Calculated properties

1. Ta3B2 (P4/mbm): r2SCAN B-site V_zz -0.21 ×10²¹ V/m², asymmetry parameter of the electric field gradient at B 0.97, B NQCC (absolute value) 0.201 MHz, highest nuclear quadrupole resonance frequency of boron 0.115 MHz